Q: What does vdW-DF-cx give for LaNi3Zn2 (space group P6/mmm)?
A: The density of states within about 0.2 eV of the Fermi level is 0.497 states/eV per atom.

Q: What does r2SCAN+rVV10 give for W3Fe (space group Cmmm, #65)?
A: The density of states within about 0.2 eV of the Fermi level is 0.508 states/eV per atom, the mean Fermi velocity is 5.974 10⁵ m/s, the spin polarisation near the Fermi level is 21.05 % and the largest spin moment on one atom is 2.609 μB.

Task: estimate the HSE result for Ca3Mg3Zn2 (space group P-62m, #189).
Answer: density of states within about 0.2 eV of the Fermi level 0.573 states/eV per atom

Q: What does GGA-PBEsol give for MoPt2Se4Te2 (space group C2/m, #12)?
A: The density of states within about 0.2 eV of the Fermi level is 0.393 states/eV per atom, the spin polarisation near the Fermi level is 43.86 % and the largest spin moment on one atom is 2.422 μB.

Q: What does r²SCAN give for Ti2RuSi2 (space group Immm, #71) (+1.6% (001) biaxial strain)?
A: The density of states within about 0.2 eV of the Fermi level is 0.673 states/eV per atom, the energy relative to the unstrained cell is 10.39 meV/atom and the mean in-plane stress, positive in tension is 6.798 GPa.

Q: What does HSE give for AlB2-type TaB2 (space group P6/mmm, #191)?
A: The density of states within about 0.2 eV of the Fermi level is 0.277 states/eV per atom and the mean Fermi velocity is 10.43 10⁵ m/s.

Task: estimate the GGA-PBEsol result for SrCu4P2 (space group R-3m, #166).
Answer: density of states within about 0.2 eV of the Fermi level 0.238 states/eV per atom, shear modulus (Hill average) 32.37 GPa, Young's modulus (Hill average) 87.76 GPa, elastic constant C11 189.8 GPa, elastic constant C12 86.30 GPa and elastic constant C13 54.60 GPa

Task: estimate the HSE result for B20 PtAl.
Answer: density of states within about 0.2 eV of the Fermi level 0.155 states/eV per atom

Q: What does r2SCAN-L give for Sc2TeSe (space group P63/mmc, #194)?
A: The density of states within about 0.2 eV of the Fermi level is 0.448 states/eV per atom.

Task: estimate the AM05 result for Hg2SnPbAs4 (space group I-42m, #121).
Answer: density of states within about 0.2 eV of the Fermi level 0.181 states/eV per atom

Task: estimate the r2SCAN+SOC result for YLu3Sb2Te2 (space group Cm, #8).
Answer: density of states within about 0.2 eV of the Fermi level 0.401 states/eV per atom

Task: estimate the HISS result for VMo (space group Cmmm, #65).
Answer: density of states within about 0.2 eV of the Fermi level 0.670 states/eV per atom and mean Fermi velocity 6.392 10⁵ m/s

Q: What does HSE give for Y4CNO2 (space group I4/mmm, #139) (same cell size and shape as Sc4CNO2)?
A: The density of states within about 0.2 eV of the Fermi level is 0.132 states/eV per atom.

Q: What does LDA give for Ta3NbNi2 (space group Fmm2, #42)?
A: The density of states within about 0.2 eV of the Fermi level is 1.055 states/eV per atom.

Task: estimate the HSE result for Mo4SiC2P (space group P-6m2, #187).
Answer: density of states within about 0.2 eV of the Fermi level 0.489 states/eV per atom

Task: estimate the HSE result for Mo2BSi (space group P63/mmc, #194) (same cell size and shape as Mo2BGe).
Answer: density of states within about 0.2 eV of the Fermi level 0.384 states/eV per atom